Calculated properties

Lu2PdAg [P4/mmm] by HSE03 -> lowest ω_opt(Γ) (< 0 if imaginary) 66.82 1/cm
CuAgGa2Se2Te2 [P1] by r²SCAN -> lowest ω_opt(Γ) (< 0 if imaginary) 43.63 1/cm
MgCaO2 [R-3m], -1.6% biaxial strain in the (0001) plane by r²SCAN -> lowest ω_opt(Γ) (< 0 if imaginary) 220.2 1/cm, direction-averaged optical dielectric constant 3.384, orientationally averaged refractive index in the long-wavelength limit 1.840, signed birefringence (n_ε − n_ω) 0.011
MgCd5S6 [Cm], -3.6% biaxial strain in the (010) plane, other dimensions held by PBEsol -> lowest ω_opt(Γ) (< 0 if imaginary) 30.09 1/cm, direction-averaged optical dielectric constant 5.837, orientationally averaged refractive index in the long-wavelength limit 2.416
ordered In0.5Al0.5P0.5Sb0.5 [R3m] by SOGGA (remark: doubtful: differences from other cells or methods may come from unequal k-meshes, smearings or other settings) -> lowest ω_opt(Γ) (< 0 if imaginary) 27.35 1/cm
NaAgYInI6 [R3], +1% biaxial strain in the (0001) plane by r²SCAN -> lowest ω_opt(Γ) (< 0 if imaginary) 29.10 1/cm
Sn3SSe3Te2 [P3m1] by rVV10 -> lowest ω_opt(Γ) (< 0 if imaginary) 18.89 1/cm
BeS [P-3m1] by rVV10 -> lowest ω_opt(Γ) (< 0 if imaginary) 158.7 1/cm